DFT results

- amorphous InGaZnO4 with 6.9 OH per nm², reaction O-H* + O-GaMe2* → (O)2GaMe* + CH4 (later ligand exchange; following O-H* + GaMe3 → O-GaMe2* + CH4; the grafted Ga is bonded to two O of the surface), 1.16 nm² cell: RPBE//r²SCAN+rVV10 (remark: not checked against measurements; one patch of a glass that a learned potential made; other bonds change too) reaction energy ΔE$_r$ to the isolated products 0.25 eV, reaction energy, final state = products on the surface before desorption 0.44 eV, energy needed to release the adsorbed product into the gas phase -0.19 eV
- wurtzite GaN [P6$_3$mc], gallium–nitrogen divacancy, charge +2, spin 1, about Cs symmetry, nucleus: Ga with 4 N at 1.93 to 1.94 Å, 1.93 Å from the atom with the most spin, mean of 2 alike: PBEsol on HSE06 geometries (remark: the sign means little, as η is near 1) ⁶⁹Ga quadrupole coupling constant -3.82 MHz
- polar orthorhombic (Pca21) ZrO2 with La on 12.5% of the cation sites, Ti on 6.25% of the cation sites and compensating vacancies on 3.12% of the O sites, stress-free, one quasi-random Zr26La4Ti2O62 cell, single domain, axis 1 the long one and 3 along the polarization as counted from fluorite: HSE06 (remark: not checked against measurements; the polar phase is strongly distorted; functionals disagree widely) piezoelectric stress coefficient e$_{33}$ 0.19 C/m²
- [Ce(C$_3$H$_3$O$_4$)(H$_2$O)$_7$]2+ in water, capped square antiprismatic, doublet, ligand bound by 2 carboxyl O, protonated at carboxyl O; ligand, in any protonation state: malonate: ωB97M-V/SMD//B3LYP-D4 with no outer waters highest occupied orbital eigenvalue ε$_H$ -9.198 eV, LUMO energy (may be a diffuse state) 0.216 eV, continuum solvation energy -1067.3 kJ mol⁻¹, dipole moment about the center of mass 29.86 D
- (101)-oriented alpha-cristobalite SiO$_2$ with 4.9 Q3 Si-OH surface sites per nm², band of the C-C stretch of CH bonded to two C and Hf (the higher in wavenumber of 2 such; 2 modes per cell) at the reacting site before the step O-Hf(C5H5)(NMe2)2* → O-HfH(C5H5)(NMe2)* + MeN=CH2 (earlier: HfCp(NMe2)3 binds at O-H and loses NMe2 as HNMe2), computational cell 1.6 nm² in area: PBEsol (remark: such values missed their lab check in r2SCAN+rVV10) intensity-weighted centroid of the harmonic frequencies 1379 cm^-1
- clean Ru(0001), reaction C2H5O* + H2 → EtOH + H* at a full inhibitor layer of ethanol (bound by EtOH → C2H5O* + ½ H2; 5.7 per nm²), 1.57 nm² of surface per supercell: rev-vdW-DF2//r²SCAN+rVV10 (remark: r2SCAN+rVV10 missed its lab check on layers' densities and losses) E(adsorbed products) − E(separated reactants) -0.62 eV, ΔE, separated reactants → separated products -0.05 eV, energy cost of desorbing the volatile by-product 0.56 eV
- Si-Si oxidation in the Si(SiH$_3$)F$_2$-SiH$_3$ silicon cluster model by H$_2$SO$_5$(aq), 3 extra explicit H2O, preassociated etchant at 1 mol/L, multistep oxidation: PBE0-D3(BJ)/SMD//B3LYP-D4 (remark: this method missed its lab check; in ωB97M-V/SMD it lies below a neighboring minimum, so is no barrier from that side) Gibbs free energy of the first transition state (Si-O bond formation and H transfer) relative to the separated reactants at 25 °C 57.0 kJ mol⁻¹
- gaseous V(OMe)⁺, cation of: methoxovanadium: ωB97M-V//ωB97X-D3(BJ) spin degeneracy of the electronic ground state 4
- hexagonal HfB$_2$ [P6/mmm], Cu impurity, element-rich limits at μ$_i$ = μ$_i$(pure element) or where a vacancy formation energy reaches zero, other compounds neglected: RPBE on r²SCAN geometries (remark: not checked against measurements; may not be converged with the cell's size; this route is in doubt) activation energy for interstitial diffusion at equilibrium under Hf-rich conditions, referenced to the most stable site 8.88 eV, activation energy for interstitial diffusion at equilibrium under B-rich conditions, referenced to the most stable site 8.28 eV
- amorphous In-Ga oxide (In:Ga = 1:5), O atom (bonded to 1 In and 2 Ga at 1.92 to 2.08 Å), defect-free, quenched sample 2: HSE06 on r²SCAN geometries (remark: such values missed their lab check; a learned potential made the glass) oxygen-17 quadrupolar coupling C_Q 6.22 MHz
- amorphous HfO2 with 6.7 OH per nm², reaction Hf(NMe2)4 → HfC8H24N4(H)* (in which the surface's O-H bond parts, with what it took from the surface in brackets; Hf(NMe2)4 = tetrakis(dimethylamido)hafnium) at a full inhibitor layer of trichloro(propyl)silane (bound by Si(nPr)Cl3 + H* → SiC3H7Cl2* + HCl; 2.5 per nm²), less one molecule per cell,, 1.19 nm² cell: HSE06-D3(BJ)//r²SCAN+rVV10 (remark: not checked against measurements; one patch of a glass that a learned potential made) energy of the transition state with respect to the separated reactants -0.89 eV, activation energy E$_a$ referenced to the adsorbed state 0.25 eV, inhibitor-induced shift in transition-state energy (inhibited minus uninhibited surface, each at its best site) 1.58 eV
- the reaction Mo(C6H6)(CO)3* + O* → Mo(C6H6)(CO)2* + CO2* on Mo(110): optB88-vdW//rev-vdW-DF2 (remark: the same calculation in rev-vdW-DF2 missed its lab check) reaction barrier referenced to the separately adsorbed reactants 2.39 eV
- gaseous TiCl3(SMe), name: trichloro(methanethiolato)titanium: ωB97M-V without VV10//ωB97X-D3(BJ) molecular dipole moment 2.16 D
- hydroxylated ZnO (wurtzite) (0001), 5.6 bridging OH/nm^2, reaction OH* + CF3COOH → O2CCF3* + H2O (surface group's replacement), slab model with a 1.08 nm² lateral cell: rev-vdW-DF2//r²SCAN+rVV10 (remark: not checked against measurements; the polar slab has an unscreened field) ΔE$_{rxn}$ from the separated reactants to the separated products, at the most favourable site found -1.23 eV
- CH$_3$CH$_2$CH$_2$* -> CH$_3$CHCH$_2$* + H* on δ-Ni$_2$Si(100) with Ni termination, in the b < a < c setting: RPBE//rev-vdW-DF2 activation energy from the adsorbed reactant 0.25 eV
- CH$_3$CC(ads) on Cu(111): rev-vdW-DF2 shortest C–Cu bond length between adsorbate and surface 1.99 Å, longest intra-adsorbate C-C bond length 1.45 Å, d(C–H) in the adsorbate 1.10 Å
- (001) face of silicon (2×1 structure, rest of the surface covered with H), band of the symmetric Si-H stretch of SiH2 bonded to Cl and Ge (one mode per cell) at the reacting site after the step SiH2Cl2(g) → SiH2Cl* + Cl* (at the two atoms of one dimer (bare Si and bare Ge)), computational cell 2.4 nm² in area: PBEsol (remark: the product may have lower forms) harmonic frequency 2129 cm^-1
- CH3CCH adsorbed on Al/Co-terminated CoAl(110): RPBE//rev-vdW-DF2 (remark: the same calculation in rev-vdW-DF2 missed its lab check) energy of adsorption (negative = exothermic) -1.99 eV, formation energy w.r.t. CH$_4$(g) + H$_2$(g) 2.98 eV
- the aqueous cleavage of the Si-Br bond of SiH3-Br by HF, 3 further explicit waters, etchant at 1 mol/L, associative path: ωB97M-V/SMD//B3LYP-D4 (remark: this method missed its lab check; the change with temperature is unreliable) effective activation Gibbs energy at 80 °C (maximum rise above the lowest preceding minimum, reactants included) 33.7 kJ mol⁻¹, log10 of the Eyring rate constant per bond (s⁻¹) at 80 °C and 1 M etchant 7.9
- amorphous oxide of Ga and Zn in the atomic ratio 1:5, O atom (neighbours Ga at 1.84 Å (which has 3 O), Ga at 1.93 Å (5 O), Zn at 2.10 Å (4 O), Zn at 2.17 Å (4 O); 2.33 Å from the defect) at an O vacancy (charge +1; the missing O was bonded to 1 Ga and 3 Zn; nearest metals Ga at 1.7 Å, Zn at 1.9 Å, Zn at 2.5 Å, Zn at 2.7 Å and Ga at 3.2 Å): r²SCAN (remark: not checked against measurements; a learned potential made the glass; this form is never the stable one in HSE06) ¹⁷O isotropic hyperfine coupling constant -58.2 MHz, ¹⁷O hyperfine coupling A$_{xx}$ (smallest-magnitude principal value) -44.8 MHz, ¹⁷O hyperfine tensor eigenvalue of second-largest magnitude -45.1 MHz, principal ¹⁷O hyperfine coupling constant of largest magnitude -84.8 MHz
- θ-TaN(0001), with a full layer of NH in the places of the next N, Cl atom (in Cl3Hf; bonded to Hf; accepting an H bond from N; one of 3 alike) of the adsorbed product of the step N-H* + HfCl4 → N-HfCl3* + HCl, coverage = 1.12/nm2: PBEsol ΔSCF on r²SCAN+rVV10 geometries (remark: its lab check passed, but had no case like this; an idealized termination; the slab is probably too thin, so it may be 0.4 eV off; the product may have lower forms) BE(Cl 2p3/2) relative to the Fermi edge with single-line experimental calibration 198.11 eV
- F occupying the oxygen site in amorphous 3:1:1 In-Ga-Zn oxide, O site, host d(O–Zn) = 1.96, 2.06, 2.14 Å and d(O–In) = 2.08 Å, E$_F$ = E$_{CBM}$, μ = ½E(F$_2$) and ½E(O$_2$): HSE06 (relaxed in HSE06) (remark: a learned potential made the glass; not checked against measurements; one site in one model) E$_f$ (q = +1) -1.46 eV
- Rh [Fm-3m], interstitial F at the coherent twin boundary on (111): r²SCAN (remark: not checked against measurements) defect–fault interaction energy at the energetically preferred fault site, negative if attractive -0.028 eV
- α-Al$_2$O$_3$ [R$\bar{3}$c], substitutional nitrogen on the oxygen site adjacent to the hydrogen interstitial, charge -1, spin 1/2, about C1 symmetry, nucleus: O with 4 Al at 1.85 to 1.94 Å and 1 H at 2.03 Å, 2.03 Å from the atom with the most spin: HSE06 (remark: this charge is never the stable one) ¹⁷O Fermi contact term -41.0 MHz, A$_{dip}$(¹⁷O) (A∥ = A$_{iso}$ + 2A_dip) -9.23 MHz, ¹⁷O quadrupole coupling constant 2.18 MHz, nuclear quadrupole coupling asymmetry η 0.57, ∫(ρ↑ − ρ↓) dV over the atom's Voronoi cell 0.050 electrons, s-orbital spin population in the atom's PAW sphere 0.005 electrons